At the vdW-DF-cx level, Co_{Fe} in tetragonal Fe1 Li1 P1 [P4/nmm] (substituted fraction x = 1/8) (remark: doubtful: it includes the strain energy of another functional's geometry) shows a ΔE_sub of -0.30 eV.